Calculated properties

- LiTlCdO3 (C2/m): r2SCAN net magnetic moment 0.0 μB/atom
- Li3PdPt2 (P-3m1): r2SCAN net magnetic moment 0.0 μB/atom
- SrIn3Pb (I-4m2): PBEsol net magnetic moment 0.0 μB/atom
- TlBiS2 (R-3m): r2SCAN net magnetic moment 0.0 μB/atom
- PtSeS (P3m1): r2SCAN net magnetic moment 0.0 μB/atom
- orthorhombic MnP: r2SCAN net magnetic moment 0.0 μB/atom; vs experiment: saturation moment per atom = 0.65 μB (MnP type, saturation magnetisation)
- NaAg6Te4 (I4/mmm): r2SCAN+rVV10 net magnetic moment 0.0 μB/atom
- CaCo2B2 (I4/mmm): r2SCAN net magnetic moment 0.0 μB/atom
- LiTi2Si2 (Immm): PBE net magnetic moment 0.0 μB/atom
- Na4B2O5 (C2/c): r2SCAN net magnetic moment 0.0 μB/atom
- TlAg4Te3 (P4/mmm): r2SCAN net magnetic moment 0.0 μB/atom
- LuIrP (Pnma): r2SCAN net magnetic moment 0.0 μB/atom
- BaYCuTe3 (Cmcm): HSE06 net magnetic moment 0.0 μB/atom
- ReO3 (P6/mmm): r2SCAN (remark: the magnetic order is undecided) net magnetic moment 0.1 μB/atom
- CeCrF6 (R-3): r2SCAN+U net magnetic moment 0.0 μB/atom
- TiNbO3N (Imm2): r2SCAN net magnetic moment 0.0 μB/atom
- SiOSe (P21/c): r2SCAN+rVV10 net magnetic moment 0.0 μB/atom
- LiCaGe2 (Pnma): PBEsol net magnetic moment 0.0 μB/atom
- CaCdIn4Sn2 (P4/mmm): r2SCAN net magnetic moment 0.0 μB/atom
- SrNb2O5 (I41/amd): PBEsol net magnetic moment 0.0 μB/atom
- NaTaO3 (R3m): r2SCAN+rVV10 net magnetic moment 0.0 μB/atom
- LiLaMgNiIn2 (Cmcm): PBE net magnetic moment 0.0 μB/atom
- BaSbS2F (Pc): r2SCAN+rVV10 net magnetic moment 0.0 μB/atom
- Ni5O3(OH)4 (C2): r2SCAN net magnetic moment 0.0 μB/atom
- KAgH3 (Pm-3m): r2SCAN net magnetic moment 0.0 μB/atom
- SrCu2P4 (I4/mmm): r2SCAN net magnetic moment 0.0 μB/atom
- LuCoRh2B2 (Cmmm): r2SCAN+rVV10 net magnetic moment 0.0 μB/atom
- NaLiTe (P-6m2): r2SCAN+rVV10 net magnetic moment 0.0 μB/atom
- Tl2Ni3IrTe6 (P-3m1): r2SCAN+rVV10 net magnetic moment 0.0 μB/atom
- TaVO5 (Pnma): r2SCAN net magnetic moment 0.0 μB/atom
- Zr2Re6Pt (Immm): r2SCAN net magnetic moment 0.0 μB/atom
- FePdBe2 (I4/mmm): r2SCAN net magnetic moment 0.6 μB/atom